Simulation summary

(11-20) rhombohedral Al₂CS surface (R3m), d_slab = 8.5 Å by DFT (LDA) → work function 3.95 eV
titanium monosilicide (TiSi), slab cut parallel to the (100) plane, ~7 Å thick, outermost Ti replaced by Nb by DFT (r2SCAN) → work function 3.82 eV